| Crystal | Symmetry | System | Method | Remark | Result |
|---|---|---|---|---|---|
| Ni2Pd2V | C2/m | - | DFT-PBEsol | - | average volume per atom 12 Å³/atom |
| CuN2P | I-42d | - | hybrid DFT (HSE06) | - | average volume per atom 10 Å³/atom |
| PtTa5 | C2/m | - | N12 | - | average volume per atom 17 Å³/atom |
| K2TlInO4 | P2/m | - | DFT (LDA) | - | theoretical VBM–CBM gap 1.2 eV |
| Co3FeGa4 | P4/mmm | - | HISS | - | largest on-site spin moment 3.052 Bohr magnetons |
| B3O6Sb | C2 | - | PET-OMAD-S (machine-learned potential) | without LO-TO splitting | highest-frequency Γ mode without LO–TO splitting 1456 cm-1 |
| Br6PRb | C2/m | - | DFT-PBEsol | - | Hill-averaged shear modulus G_H 3.68 GPa; aggregate Young's modulus Y (VRH) 9.70 GPa; Voigt-Reuss-Hill Poisson ratio ν_VRH 0.317; speed of sound (longitudinal, polycrystalline) 1.930 km/s; aggregate shear-wave velocity V_S 0.999 km/s |
| RuRh2 | P-3m1 | - | HISS | - | DOS near E_F (about ±0.2 eV) 0.741 states/eV per atom; average Fermi velocity 7.402 10⁵ m/s |
| ordered Hg0.5Mg0.5S | P3m1 | - | PET-OMAD-S (machine-learned potential) | - | average volume per atom 24 Å³/atom |
| YScO3 | Imma | at 10 GPa | DFT (r2SCAN) | without LO-TO splitting | highest-frequency Γ mode without LO–TO splitting 760 cm-1 |
| ilmenite-type GeMgO3 | - | uniaxially strained by -1% along [0001] | DFT (r2SCAN) | - | mean lateral strain ε_lat 0.169 % |
| Al2AsGaP2 | I-4m2 | uniaxially strained by +4.5% along [110] | M08-HX | - | theoretical smallest direct gap 4.400 eV |
| Hg3S2Se | Cmc21 | - | DFT (r2SCAN) | - | average volume per atom 27 Å³/atom |
| AlInMgSc | Pmmm | - | PET-OMat-S (machine-learned potential) | - | Hill-averaged shear modulus G_H 43.82 GPa; aggregate Young's modulus Y (VRH) 107.0 GPa; Voigt-Reuss-Hill Poisson ratio ν_VRH 0.221; speed of sound (longitudinal, polycrystalline) 5.349 km/s; aggregate shear-wave velocity V_S 3.202 km/s; elastic Debye temperature θ_D 385.4 K |
| TiIrAl3 | P3m1 | - | hybrid DFT (HSE06) | - | elastic stiffness constant C33 267.5 GPa; elastic stiffness constant C44 60.73 GPa; Voigt-Reuss-Hill Poisson ratio ν_VRH 0.290; speed of sound (longitudinal, polycrystalline) 6.058 km/s; aggregate shear-wave velocity V_S 3.292 km/s; elastic Debye temperature θ_D 427.4 K |
| Ca2MgN2 | Cc | - | DFT (r2SCAN) | - | average ε_∞ 5.989; mean long-wavelength refractive index 2.447 |
| In3Na | I4/mmm | - | WC | - | average volume per atom 25 Å³/atom |
| AgAuIn2 | Amm2 | - | DFT (r2SCAN) | - | formation energy from the elements -0.1 eV atom⁻¹ |
| AsIn4PSb2 | Pmm2 | +1% biaxial strain parallel to (001), zero out-of-plane strain | PET-OMat-S+D3(BJ) (machine-learned potential) | without LO-TO splitting | highest-frequency Γ mode without LO–TO splitting 269 cm-1 |
| CaHfNi2 | P4/mmm | - | hybrid DFT (HSE06) | - | DOS near E_F (about ±0.2 eV) 0.440 states/eV per atom; average Fermi velocity 5.357 10⁵ m/s |
| GaRu8 | I4/mmm | - | DFT (r2SCAN) | without LO-TO splitting | highest-frequency Γ mode without LO–TO splitting 252 cm-1 |
| Cd2MgTe4Zn | P-42m | - | DFT-PBEsol | without LO-TO splitting | highest-frequency Γ mode without LO–TO splitting 253 cm-1 |
| LuScCu2O4 | P-3m1 | - | DFT-PBEsol | doubtful: two programs disagree under PBEsol | m_h* (harmonic average over directions) 1.802 m_0 |
| BiBr6Fr | R-3 | (11-20) in-plane biaxial strain of +1.5% | hybrid DFT (HSE06) | - | theoretical smallest direct gap 1.364 eV |
| ordered Zr0.2Ti0.8C | I4/m | - | HSE12s | - | DOS near E_F (about ±0.2 eV) 0.101 states/eV per atom |
| Cd3MgS2Se2 | R3m | at 3 GPa | DFT-PBEsol | doubtful | average ε_∞ 6.350; mean long-wavelength refractive index 2.520 |
| K5H4Br | Immm | - | PET-MAD-S 1.6+D3(BJ) (machine-learned potential) | - | average volume per atom 25 Å³/atom |
| Na3Li5Te4 | P-43m | - | DFT-PBEsol | - | average volume per atom 26 Å³/atom |
| Ir4NiSi2 | R-3m | - | PBEsol+DMFT | - | maximum dynamically screened moment of a d shell in the paramagnetic state 0.208 Bohr magnetons; max. d-shell μ_inst 1.043 Bohr magnetons; quasiparticle mass enhancement 1/Z 1.242 |
| CaLi2Pt | P4/mmm | at the lattice parameters of CaPtAu2 | BLYP | - | lowest ω_opt(Γ) (< 0 if imaginary) -145.6 cm-1 |
| HfN3NbTi | I4mm | - | DFT (r2SCAN) | - | average volume per atom 11 Å³/atom |
| Cu2ORb2Se | Amm2 | - | DFT-PBEsol | - | CBM effective mass 0.45 m_0 |